Rh₂(TeO₃)₃ (P6₃/m, No. 176)
functional: r2SCAN
shear modulus: 24 GPa
Young's modulus: 62 GPa

Sc₂Hf₅NbN₈ (P3̄m1, No. 164)
functional: r2SCAN
magnetic moment per atom: 0.00 μB per atom

Li₃GdI₆ (C2/m, No. 12)
functional: r²SCAN+U, at the ground state's structure
estimated depth of the Ce³⁺ 5d level below the conduction band edge: 0.55 eV

Ca₄AlSi₃(001) surface (Imm2, No. 44)
functional: r2SCAN
surface energy γ: 0.51 J m⁻²